Computed values

crystal & space group & case & theory & remark & result \\
\hline
a-SnO$_{2}$ & - & one Ar atom & PBE0-D3(BJ) on r2SCAN+rVV10 geometries & not checked against measurements; a learned potential made the glass & solution energy at the lowest site (from the free gas, negative if bound, median over 5 cells) 1.70 eV \\
a-GaZnO (Ga:Zn = 1:1) & - & Ga atom (bonded to 4 O; to 5 O without the defect; 1.97 Å from the defect) at an O vacancy (charge +2; the missing O was bonded to 2 Ga and 1 Zn; nearest metals Ga at 1.6 Å, Ga at 2.0 Å, Zn at 2.0 Å, Zn at 3.0 Å and Zn at 3.4 Å) & r²SCAN & such values missed their lab check; a learned potential made the glass; includes a lasting rearrangement of the glass & quadrupole coupling C_Q of ⁷¹Ga -13.2 MHz; field-gradient asymmetry η 0.73 \\
clean TiN(100) slab & - & Cl atom (bonded to Ti of the surface; one of 2 alike) of intact adsorbed SOCl2, surface coverage 0.86 nm⁻² & RPBE ΔSCF on r2SCAN+rVV10 geometries & not checked against measurements; partly dissociated, with a bond stretched by over 18%; at best metastable, as a reacted form is lower & core-level Cl 2p3/2 binding-energy shift (relative to Cl bonded to S in gaseous SOCl2, after adding the adsorbate-free surface's work function) -5.45 eV \\
bixbyite In$_{2}$O$_{3}$ & Ia-3 & gallium–zinc complex (Ga$_{\mathrm{In}}$–Zn$_{\mathrm{In}}$), charge 0, spin 1/2, on the In site with 6 O at a mean 2.18 Å and the In site with 6 O at a mean 2.19 Å, about C1 symmetry, nucleus: O with 4 In at 2.13 to 2.27 Å, 2.71 Å from the atom with the most spin & HSE06 & a lower, rearranged state exists & isotropic ¹⁷O hyperfine coupling a -8.37 MHz; axial ¹⁷O hyperfine coupling b (A∥ = a + 2b) -10.5 MHz; quadrupole coupling eQVzz/h of ¹⁷O -1.28 MHz; field-gradient asymmetry η 0.70; net spin on the atom (in its Voronoi cell) 0.057 electrons; net s spin on the atom (in its PAW sphere) 0.002 electrons \\